Computed values

Compound & Case & Functional & Remark & Average Ti 2p core-level shift in the initial-state approximation, relative to the mean binding energy inside the electrode [eV] & Lowest initial-state Ti 2p chemical shift referenced to the mean peak position inside the electrode [eV] & Maximum initial-state ΔE$_B$(Ti 2p) relative to the mean E$_B$ inside the electrode [eV] \\
\hline
orthorhombic Hf0.5Zr0.5O2 between TiN(111) electrodes & model's 2 Ti atoms bonded to three N, two O and one Zr in the electrode in a stack & PBEsol on r2SCAN geometries & atoms' shifts narrowly missed their lab check; one small model of the interface; the stack's own moments are left out & -0.44 & -0.46 & -0.43 \\
m-phase HfO$_2$(010) film between TiN(001) contacts with 7.5 added oxygen atoms per square nanometer & model's 8 Ti atoms bonded to five N and one O in the electrode in a stack & PBEsol on r2SCAN geometries & atoms' shifts narrowly missed their lab check; one small model of the interface & 0.33 & 0.02 & 0.66 \\